{"formula": "3C-SiC", "case": "interstitial nitrogen atom (Nᵢ), total magnetic moment 1 μB for q = 0 and 0 μB for q = -1", "xc": "HSE06", "generalized coordinate change ΔQ, charge states 0/-1 [amu^½ Å]": 3.22, "max. atomic displacement, 0/-1 [angstrom]": 0.42}